Calculated properties

low-density a-InGaZnO4 model with ρ = 4.75 g·cm⁻³, O atom (neighbours Ga at 1.88 Å (which has 4 O), Ga at 2.03 Å (5 O), In at 2.22 Å (5 O), In at 2.27 Å (5 O)), defect-free, melt-quenched sample 3, broadened by 1 eV, energy scale aligned to the experimental peak of ZnO by r2SCAN with half a core hole (remark: not checked against measurements; a learned potential made the glass) => cross section at the 1st of 5 maxima in the O K-edge NEXAFS spectrum 0.85 Mb, σ_peak (O K-edge, 2nd of 5 peaks) 1.00 Mb, O K-edge absorption cross section at the 3rd of 5 peaks 1.02 Mb, O K-edge XAS peak cross-section (peak 4 of 5) 0.90 Mb, O K-edge XAS peak cross-section (peak 5 of 5) 0.56 Mb